formula  symmetry  case  method  remark  result
Zr5P2Se4  C2/m  P_Zr^{0} (site 3 of 3), periodic cell with 33 atoms  MS-B86bl  -  N(E) within ~0.4 eV of E_F 0.326 states/eV per atom
Mn3CdGe2  P6/mmm  -  HSE06  -  volume 19.4 Å³ per atom
ZnCdSn2S2Cl4  C2/m  -  LDA  doubtful: it includes the strain energy of another functional's geometry  ΔE_mix vs. Cmcm CdSnSCl2 and Cmcm ZnSnSCl2 -1.987 meV/atom
Co3NiP4  Pm  Fe_Co (site 1 of 3), 1 of 12 replaced  r2SCAN  -  N(E) within ~0.4 eV of E_F 0.495 states/eV per atom
Zr2PdGa (110)  P4/mmm  film thickness 10.7 Å  PBEsol  -  electron work function 3.91 eV
trirutile NiTa2O6  -  Cd_Ni, 1 of 4 replaced  r2SCAN  -  total spin moment per cell 6 Bohr magnetons; maximum site-projected spin moment 1.697 Bohr magnetons
V2FeS4  C2/m  -  PBEsol+DMFT  -  calculated band gap 0.00 eV
RuCuAl2  Fm-3m  Ge substituting for Al, 1 in 16  rev-vdW-DF2  -  N(E) within ~0.4 eV of E_F 0.430 states/eV per atom
Nb2B3 (001)  Cmcm  film thickness 9.3 Å  HSE06  -  calculated band gap 0.00 eV
LaPtI  -  Te substituting for I in a sheet, 1 in 8  PBEsol  doubtful: the moment doesn't fit the electron count, so bands are partly filled on this k-mesh  calculated largest E_g near the Fermi energy 0.739 eV; calculated energy gap between occupied and unoccupied states 0.000 eV
ThSi2-type YSi2  -  Ce_Y, 1 of 10 replaced  r²SCAN-L  -  N(E) within ~0.4 eV of E_F 0.617 states/eV per atom
Al7P6As  Imm2  Al_P^{0} (site 2 of 3), 28-atom supercell, referenced to the pure elements  PBEsol+D3(BJ)  doubtful: it includes the strain energy of another functional's geometry  defect formation energy 4.29 eV
ZnS  P3m1  Sc_Zn (site 1 of 8), 1 of 24 replaced  DD-RSH-CAM  -  calculated energy gap between occupied and unoccupied states 0.000 eV; total spin moment per cell 1 Bohr magnetons; maximum site-projected spin moment 0.298 Bohr magnetons
ordered Cd0.2Zn0.8Te (010)  Cm  film thickness 8.7 Å  SCAN+rVV10  -  calculated band gap 1.96 eV
SrAg2S2 (0001)  P-3m1  film thickness 13.8 Å  PBEsol  -  E_vac − E_VBM 4.62 eV
Ni2Cu4Al  R3m  Cd_Cu (site 2 of 4), 6.25% Cd substitution  PBEsol  -  unit-cell parameter a 2.581 Å; unit-cell parameter c 42.70 Å; avg. dopant–NN distance (12 neighbors) 2.607 Å; per-atom volume change ΔV/V_0 2.470 %
AuAl (100)  P4/nmm  film thickness 10.6 Å  r2SCAN  -  N(E) within ~0.2 eV of E_F 0.297 states/eV per atom
Li3Ca3Zn5Sn  Imm2  -  r2SCAN  -  formation energy per atom -0.20 eV per atom
YSeO3F  P21/c  -  GW (G0W0 from r²SCAN)  -  calculated largest E_g near the Fermi energy 6.818 eV; calculated energy gap between occupied and unoccupied states 6.818 eV
InRhF6  C2/m  -  HSE06+D3  -  mean interlayer spacing ⟨d⟩ 4.221 Å
MnSiGe  Fmm2  -  LDA  -  net spin moment 0.31 μB/atom
BaYPt2 (110)  P4/mmm  film thickness 7.5 Å  LDA  doubtful: it includes the strain energy of another functional's geometry  γ_surf 1.00 J/m2
CaInCl3  Cmcm  Zn_In, 1 of 6 replaced  rVV10  -  calculated energy gap between occupied and unoccupied states 0.584 eV
Ru3CoNiAl5  P4mm  V_Ru^{0} (next to 8 Al, 1 Co and 5 Ru), periodic cell with 40 atoms  vdW-DF-cx  -  N(E) within ~0.4 eV of E_F 0.545 states/eV per atom